Computed values

An indium substitutional on hafnium next to an indium substitutional on hafnium in m-HfO$_2$ (in its lowest form at each charge) was studied in DD-r²SCAN (remark: the pair may not be bound; not checked against measurements), where its Ω$_{rel}$ for q = -2 with E$_F$ at the valence-band maximum equals 8.6 Å³, its Ω$_{rel}$ for q = -2 with E$_F$ at the conduction-band minimum equals 6.1 Å³, its sensitivity of the defect formation energy to biaxial tensile strain in the (001) plane, charge state -2, electron chemical potential at the VBM equals -147 meV/% and its ∂E$_{form}$/∂ε for [100] uniaxial loading with free lateral relaxation, tensile strain positive, charge -2, Fermi energy at the VBM equals -125 meV/%.
Within DD-r²SCAN, S on O's site next to interstitial O in α-quartz SiO2 (P3221) (in its lowest form at each charge) (remark: not checked against measurements) is found to have an Ω$_{rel}$ for q = -2 with E$_F$ at the valence-band maximum of 59.5 Å³, an Ω$_{rel}$ for q = -2 with E$_F$ at the conduction-band minimum of 18.2 Å³, a sensitivity of the defect formation energy to biaxial tensile strain in the (001) plane, charge state -2, electron chemical potential at the VBM of -261 meV/%, a dE_f/dε for uniaxial stress ∥ [100] (ε > 0 in tension, q = -2, E$_F$ = E$_{VBM}$, min. over orientations) of -143 meV/% and an upper limit over orientations of the formation energy vs. tensile strain slope, uniaxial stress along [100], charge -2, Fermi energy at the valence band edge of -57 meV/%.
A fluorine substitutional on carbon next to a gallium substitutional on silicon in 4H-SiC (in its lowest form at each charge) was studied in DD-r²SCAN (remark: not checked against measurements), where its Ω$_{rel}$ for q = +2 with E$_F$ at the valence-band maximum equals 6.9 Å³, its Ω$_{rel}$ for q = +2 with E$_F$ at the conduction-band minimum equals 7.9 Å³, its sensitivity of the defect formation energy to biaxial tensile strain in the (001) plane, charge state +2, electron chemical potential at the VBM equals -225 meV/%, its dE_f/dε for uniaxial stress ∥ [100] (ε > 0 in tension, q = +2, E$_F$ = E$_{VBM}$, min. over orientations) equals -91 meV/% and its upper limit over orientations of the formation energy vs. tensile strain slope, uniaxial stress along [100], charge +2, Fermi energy at the valence band edge equals -88 meV/%.
Within DD-r²SCAN, a hafnium substitutional on aluminum next to a titanium substitutional on aluminum in AlN (in its lowest form at each charge) (remark: not checked against measurements) is found to have a relaxation volume of the defect with charge 0 of 14.3 Å³, a formation energy sensitivity to equibiaxial tensile strain in the (001) plane for the defect with charge 0, ∂E$_{form}$/∂ε of -360 meV/%, a rate of change of the formation energy with uniaxial-stress tensile strain along [100], q = 0, lowest value over orientations of -160 meV/% and a dE_f/dε for uniaxial stress ∥ [100] (ε > 0 in tension, q = 0, max. over orientations) of -79 meV/%.